DFT results

LaPdP (P-6m2) was studied in DFT-PBEsol, where its volume equals 20.4 Å^3/atom.
ScAgO2 (P63/mmc) was studied in DFT-PBEsol, where its volume equals 13.6 Å^3/atom.